First-principles data

- HCOOH* → COOH* + H* on acac-precovered Ru(0001) (2.5 acac/nm²), 1.59 nm² cell, acac: acetylacetonate: harmonic transition-state theory on RPBE//rev-vdW-DF2 (remark: any barrier to entering the layer is left out; the saddle is mainly another motion than the bond's breaking) log10(reaction probability per collision from the gas) at 300 °C, site blocking by the layer ignored -9.6